Mg2TiSnO6 in R3 was studied in PBEsol, where its static k value equals 14.8.

Within PBEsol, ceria (CeO₂) is found to have a static k value of 28.3. Experiment gives CeO2 (Fm-3m) a static permittivity of 26 (cubic).

AlGa₂InO₆ in R3, #146 was studied in PBEsol, where its static k value equals 14.0.

GeMgO₆Ti₂ in R3, #146 was studied in PBE, where its static k value equals 115.1.

Within PBEsol, O₆Si₂Sn in C2, #5 is found to have a static k value of 5.8.

tetragonal perovskite O₃PbTi was studied in PBE, where its static k value equals 33.2. Measurements on it find a static permittivity of 200 (tetragonal perovskite, 298 K).

Within PBE, Ag₄BrCl₃ in Pm3̄m, #221 is found to have a static k value of 18.0.

AlGaIn₂O₆ in R3, #146 was studied in PBEsol, where its static k value equals 13.9.

Al₂AsSb in Pmc2₁, #26 was studied in PBE (remark: doubtful), where its static k value equals 12.7.

BiNa₆O₈Sb in P2, #3 was studied in PBE (remark: doubtful), where its static k value equals 12.1.

Within r2SCAN, Li₃NaO₄Pb in P1̄, #2 is found to have a static k value of 14.1.

Within PBE, MgZnSnSiO6 in R3 is found to have a static k value of 18.4.

Within PBEsol, InAlO3 in R32 is found to have a static k value of 13.1.

spinel MgIn2O4 in Fd-3m was studied in PBE, where its static k value equals 9.7.

rock-salt ClK was studied in PBE, where its static k value equals 5.4. Experiment gives ClK (Fm-3m) a static permittivity of 4.68 (face-centered cubic, at 1 MHz).

rock-salt AgCl in Fm-3m was studied in PBEsol, where its static k value equals 12.2. Experimentally, it has a static permittivity of 12.3 (rock salt (B1), at 1 MHz).

Al₄As₃P in P4̄3m, #215 was studied in PBEsol (remark: doubtful), where its static k value equals 11.3.

KO₂Y in R3̄m, #166 was studied in PBEsol, where its static k value equals 14.1.

O₄SiZr in Pmc2₁, #26 was studied in PBEsol, where its static k value equals 7.6. As measured, O4SiZr (tetragonal, I41/amd) has a static permittivity of 12.

Ba₂HfO₆Zr in Fm3̄m, #225 was studied in PBEsol (remark: doubtful), where its static k value equals 52.7.

rhombohedral MoS₂ was studied in PBE+D3(BJ) (remark: doubtful), where its static k value equals 13.2. As measured, MoS2 (2H, P63/mmc) has a static permittivity of 15.4 (in the basal plane, infrared reflectivity).

Within PBE, Li₃NaSe₄Ti in P4̄3m, #215 is found to have a static k value of 6.9.

HfO₄Zr in I4₁/a, #88 was studied in PBEsol, where its static k value equals 55.3. In the lab, Hf0.5Zr0.5O2 (alloy, mixed orthorhombic/tetragonal) shows a static permittivity of 36 (298 K, 10 nm ALD film, oxygen-rich (10 s ozone dose), 1 kHz, zero bias, small-signal capacitance).

Within PBEsol, Cd2ZrTiO6 in R3 is found to have a static k value of 29.5.